First-principles data

Within revPBE, CoWMo$_2$Si$_8$ (Immm, orthorhombic) (remark: doubtful: it includes the strain energy of another functional's geometry) is found to have a WMoSi$_4$–CoMoSi$_4$ mixing energy (Cmmm endmembers as reference) of -15.01 meV atom⁻¹.